{"formula": "AgAuGa₂Te₄", "sg": "I-4", "xc": "r2SCAN+rVV10", "calculated least direct gap with spin-orbit coupling [eV]": 0.12}
{"formula": "Ca₈Pd₃Au₂", "sg": "Cmmm", "xc": "r2SCAN", "mean Bader charge (Ca) [e]": 1.29, "mean Bader charge (Pd) [e]": -1.92, "mean Bader charge (Au) [e]": -2.27}
{"formula": "Ni₂Fe₃Ti(PO₄)₆", "sg": "R3", "xc": "r2SCAN+U", "plasma frequency [eV]": 0.73, "rms Fermi velocity [×10⁵ m/s]": 0.94, "resistivity times mean free path [×10⁻¹⁶ Ω m²]": 92.5, "lowest plasma frequency [eV]": 0.52, "highest plasma frequency [eV]": 0.81, "resistivity times mean free path along best axis [×10⁻¹⁶ Ω m²]": 76.6}
{"formula": "ScMn2Si2", "sg": "I4/mmm", "xc": "r2SCAN", "electrons per atom (filled shells, Sc 3d)": 1.9, "band centre from the Fermi level (filled shells, Sc 3d) [eV]": -2.08, "electrons per atom (filled shells, Mn 3d)": 5.9, "band centre from the Fermi level (filled shells, Mn 3d) [eV]": -2.14, "electrons per atom (filled shells, Si 3p)": 3.2, "band centre from the Fermi level (filled shells, Si 3p) [eV]": -3.53}
{"formula": "Cs₂CaP₂O₆", "sg": "R-3m", "xc": "r2SCAN", "mean electron effective mass [m_e]": 0.85}
{"formula": "C3H3N5O4", "sg": "P21/c", "xc": "r2SCAN+rVV10 shifted to the HSE06 gap", "refractive index at 589 nm (at 33° from a)": 1.63, "refractive index at 589 nm (at 47° from c)": 1.80, "refractive index at 589 nm (along b)": 1.92}
{"formula": "LaNiPdGa", "sg": "P-6m2", "xc": "r2SCAN", "interband ε2 (0.5 eV)": 65, "interband ε2 (0.75 eV)": 36, "interband ε2 (1 eV)": 23, "interband ε2 (1.25 eV)": 13, "interband ε2 (1.5 eV)": 14, "interband ε2 (2 eV)": 18}
{"formula": "K2Zn3RhF12", "sg": "C2/m", "xc": "r2SCAN", "mean Bader basin volume (K) [Å³]": 22.4, "mean Bader basin volume (Zn) [Å³]": 8.5, "mean Bader basin volume (Rh) [Å³]": 10.7, "mean Bader basin volume (F) [Å³]": 15.1}
{"formula": "Ba₂EuNpO₆", "sg": "P2₁/c", "xc": "HSE06", "calculated band gap [eV]": 1.36}
{"formula": "Cu6SnWS8", "sg": "P-4m2", "xc": "r2SCAN", "field gradient Vzz (Sn) [×10²¹ V/m²]": -0.22, "field gradient's asymmetry (Sn)": 0.00, "field gradient Vzz (W) [×10²¹ V/m²]": 6.92, "field gradient's asymmetry (W)": 0.00}
{"formula": "Ni₃Rh₂Pt₄", "sg": "C2/m", "xc": "r2SCAN", "log moment slope with log volume": 1.92, "hydrostatic bulk modulus [GPa]": 236}
{"formula": "YZr₂Ag", "sg": "P4mm", "xc": "r2SCAN", "permittivity at 633 nm (ε1)": -9.2, "permittivity at 633 nm (ε2)": 20}
{"formula": "Tl₂Sc₂SnS₆", "sg": "C2/m", "xc": "r2SCAN+rVV10", "field gradient Vzz (Sn) [×10²¹ V/m²]": -2.24, "field gradient's asymmetry (Sn)": 0.34}
{"formula": "WMn₃Pt₁₂", "sg": "P4/mmm", "xc": "r2SCAN", "site moments (W) [μB]": 0.18}
{"formula": "Sr₂BiAlO₆", "sg": "P2₁/c", "xc": "r2SCAN", "shear modulus [GPa]": 76.4, "Young's modulus [GPa]": 197, "Poisson ratio": 0.29, "density [g/cm³]": 6.72, "hydrostatic bulk modulus [GPa]": 153, "universal anisotropy index": 0.40}
{"formula": "Nb₆VMo₅", "sg": "Immm", "xc": "r2SCAN", "mean Bader charge (Nb) [e]": 0.49, "mean Bader charge (V) [e]": 0.36, "mean Bader charge (Mo) [e]": -0.66}